Computed values

When SbFeO3 (space group R3m, rhombohedral) is calculated with PET-OMat-S (machine-learned potential), the bulk modulus is 76 GPa.
We ran LDA on CrB-type yttrium monosilicide (space group Cmcm, orthorhombic) (-1.2% biaxial strain in the (100) plane) and found that its calculated VBM–CBM gap is 0.00 eV. In the lab, unstrained YSi (Cmcm) shows a band gap of 0 eV (metallic, no gap).
When Mg2Zn5O7 (space group R3m, rhombohedral) (+1% biaxial strain in the (10-10) plane) is calculated with MACE-MPA-0+D3(BJ) (machine-learned potential), the average volume per atom is 12.2 Å³ per atom.
We ran PBE+D3(BJ) on MgCdSn2O4 (space group Pm) (at 12 GPa) and found that its maximum distance from Cd to its first-shell neighbors is 2.359 Å and its ΔV/V_0 is -15.69 %.
When a sheet of GeSe (+1.5% biaxial strain in its plane) is calculated with LDA, the nearest-neighbor distance averaged over all atoms is 2.484 Å, the z_max − z_min of the atomic positions is 2.589 Å, the minimum first-shell distance around Ge is 2.484 Å and the maximum distance from Ge to its first-shell neighbors is 2.653 Å.
We ran PBE on SrPbTi2O6 (space group P4/mmm, tetragonal) (remark: doubtful) and found that its CBM effective mass is 0.65 mₑ.
When ordered In0.5Ga1.5O3 (space group Cm, monoclinic) (-1% uniaxial strain along [100]) is calculated with vdW-DF2, the CBM effective mass is 0.16 mₑ.
We ran PET-OMat-S (machine-learned potential) on K2NiF4-type distrontium ruthenate (+1% biaxial strain in the (100) plane) and found that its ΔE vs. the undeformed cell is 1.918 meV atom⁻¹ and its mean in-plane stress (negative in compression) is 2.213 GPa.